Simulation summary

| compound | functional | remark | bond dissociation energy at 0 K [eV] |
|---|---|---|---|
| the gas-phase dissociation Ta(NtBu)(NEtMe) → Ta(NtBu) + NEtMe | r2SCAN-D4//ωB97X-D3(BJ) | not checked against measurements | 3.74 |
| gas-phase dissociation SiMe2(NHtBu) → SiMe2 + NHtBu | r2SCAN-D4//ωB97X-D3(BJ) | not checked against measurements | 3.28 |